Zn on Al's site near the interface of amorphous Al2O3 on amorphous InGa3Zn2O8, 0.7 Å into the amorphous Al2O3 from interface 1, at a site bonded to 6 O / TASK (remark: one site in one model; one charge is only metastable; involves a charge at which the stack's own anions bond to each other; not converged with the cell's size; the same calculation in HSE06 missed its lab check) / transition level above valence band of amorphous InGa3Zn2O8 (+1/0) -1.08 eV